## otherwise H-terminated Si(110), band of the Si-H stretch of SiH3 bonded to Ge (2 modes per cell) at the reacting site after the step Si2H6(g) → SiH3* + SiH3* (at two bonded surface atoms (bare Ge and bare Ge)), in-plane cell area of 1.3 nm²
r2SCAN+rVV10 results
remark: not checked against measurements; this method's intensities are noisy on Si and Ge, and weak ones by twofold or more; the product may have lower forms
infrared intensity I⊥ (per cell, field perpendicular to the surface plane): 0.3 km/mol